Computed values

Calculations on O3PtSr in #186 with PBEsol+U (remark: without LO-TO splitting) yield a highest zone-center phonon of 638 cm-1.